Simulation summary

Compound, Symmetry, System, Method, Result
RbNaO, "P4/nmm, No. 129", "(100) slab, top layer RbNaO, then RbNaO", DFT (r2SCAN), filled surface states above valence top 0.11 eV; empty surface states below conduction bottom 1.19 eV; tensile surface stress averaged over directions 0.4 N/m
LaRh2P2, "P4/nmm, No. 129", "(001) slab, top layer half a layer of P, then La", DFT (r2SCAN), work function 3.95 eV